formula; system; functional; remark; core-level C 1s binding-energy shift (relative to C bonded to 2 O and C in gaseous AcOH) [eV]; initial-state part of the C 1s shift (relative to C bonded to 2 O and C in gaseous AcOH) [eV]; final-state (screening) part of the C 1s shift (relative to C bonded to 2 O and C in gaseous AcOH) [eV]
am-SiO2 with a surface concentration of 4.1 Si-CH3 moieties per nm²; "C atom (in C2H4O2; bonded to 2 O and C, and to C of the surface) of reacted acetic acid (turned into C3H7O2 (with CH3 from the slab, on Si)), coverage 0.69 per nm²"; r²SCAN ΔSCF on r²SCAN+rVV10 geometries; "not checked against measurements; one small patch, and a learned potential made the glass; other products may be lower"; -2.44; -0.82; -1.62